- 4H-SiC [P6$_{3}$mc], Fe substituting for C, 4H, Fe_C(k), q = 0, relaxed to an off-site Fe_i–V_C-like geometry: HSE (remark: from a small supercell, whose images affect the defect strongly) length of each of the 3 shortest Fe–Si contacts, counting neighbors of Fe and of its unrelaxed position 2.04 Å, Fe–Si bond-stretching force constant k (3 closest Si among the neighbours of Fe and of its original site) 16.0 eV/Å², interatomic distance between Fe and the closest of the carbon atoms neighboring it or its unrelaxed position 2.21 Å, stretching constant k(Fe–C) for the nearest C among atoms neighboring Fe or its starting site 3.8 eV/Å², Fe–C distance for the 2nd to 3rd nearest C atoms among the neighbors of Fe and of its initial site 2.27 Å, longitudinal force constant between Fe and each of the 2nd to 3rd nearest C atoms neighboring it or its starting site 2.7 eV/Å²